Computed values

| compound | space group | method | calculated band gap [eV] |
|---|---|---|---|
| intermetallic RuRhPtAl₃ | Amm2 | HSE06 | 0.0 |